Simulation summary

DFT (PBEsol) gives the (11-20) surface of MgMnMo2N4 (space group P-3m1) (4.3 Å film) a calculated VBM–CBM gap of 0.00 eV.
As measured, bulk AlN (2H, P63mc) has a band gap of 6.2 eV (direct). HSE06@PBE predicts that the w-AlN(10-10) surface (10.8 Å slab) has a calculated VBM–CBM gap of 3.88 eV.
DFT (PBEsol) gives the Nb2CP MAX phase(11-20) surface (6.5 Å slab) a calculated VBM–CBM gap of 0.00 eV.
DFT (PBE) gives the Li2IrGa(110) surface (space group F-43m, no. 216) (8.4 Å slab) a calculated VBM–CBM gap of 0.00 eV.